Calculated properties

HSE06 ΔSCF on r2SCAN+rVV10 geometries run on bare non-crystalline InGaZnO₄, surface In atom (bonded to 3 O, and to C of the adsorbate; 0.6 Å below the adsorbate-free surface's top heavy atom) beside reacted InEt3 (split into C4H10In (on O) and C2H5 (on In)), surface coverage 0.86 nm⁻² (remark: its lab check passed, but had no case like this; one small patch, and a learned potential made the glass; its calibration, in a metal, may not carry over; other products may be lower) finished: core-level In 3d5/2 binding energy (from the vacuum level of the adsorbate-free surface, calibrated to one measured line) = 450.44 eV
HSE06 ΔSCF on r2SCAN+rVV10 geometries run on clean In₂O₃(111) (bixbyite, space group Ia-3), surface In atom (bonded to 5 O, and to Cl of the adsorbate; 0.9 Å below the adsorbate-free surface's top heavy atom; one of 2 alike) beside reacted MoO2Cl2 (split into ClMoO2 (on In and O) and Cl (on In)), surface coverage 0.56 nm⁻² (remark: its lab check passed, but had no case like this; its calibration, in a metal, may not carry over; other products may be lower) finished: core-level In 3d5/2 binding energy (from the vacuum level of the adsorbate-free surface, calibrated to one measured line) = 449.39 eV